Computed values

orthorhombic Hf3MoZr2C2N4 (Amm2)
functional: DFT (PBEsol)
remark: doubtful: the cell and its end members may not have kept one structure
enthalpy of mixing ΔH_mix from the I4/mmm end members Hf2ZrCN2 and Mo2ZrCN2: -2.400 meV per atom